First-principles data

Within MS-B86bl, RuCoNiAl3 [P4mm] (+2% biaxial strain in the (001) plane, other dimensions held) is found to have a theoretical bandgap of 0.00 eV.
Within PBEsol, Nb3Sc2Zn [P4/mmm] (on the lattice of Zr3Sc2Zn) is found to have a lowest zone-center optical phonon frequency (negative if imaginary) of 79.82 1/cm.